First-principles data

RPBE run on phosphorus occupying aluminum sites at a Σ7 (321)/[1̄11] symmetrical tilt boundary in NiAl with the CsCl structure, boundary loaded with 1.09 solute atoms per nm² (remark: not checked against measurements) finished: segregation energy from the same sort of site in bulk NiAl (negative if bound) at the most stable site = -0.89 eV